Formula	Space group	Functional	Electrons per atom (filled shells, As 4s)	Band centre from the Fermi level (filled shells, As 4s) [eV]	Electrons per atom (filled shells, As 4p)	Band centre from the Fermi level (filled shells, As 4p) [eV]
Sr$_{3}$Pd$_{4}$Sn$_{2}$As$_{2}$	P$\bar{3}$m1	r2SCAN meta-GGA	1.7	-10.71	4.3	-2.50